DFT results

In3Na5O4 (I4/mmm) was studied in GGA-PBEsol, where its volumetric mass density equals 4.295 g/cm^3, its mean nearest-neighbour distance equals 2.257 angstrom, its unit-cell parameter a equals 6.756 angstrom, its cell parameter along the c axis equals 8.868 angstrom and its mean distance between the sodium site and the 2 closest atoms equals 2.374 angstrom.
SiPBr (Ima2, No. 46) was studied in PBE+D3(BJ), where its volumetric mass density equals 2.935 g/cm^3, its mean nearest-neighbour distance equals 2.260 angstrom, its unit-cell parameter a equals 5.734 angstrom, its b-axis lattice constant equals 4.908 angstrom, its cell parameter along the c axis equals 11.18 angstrom and its mean distance between the bromine site and the 2 closest atoms equals 2.480 angstrom.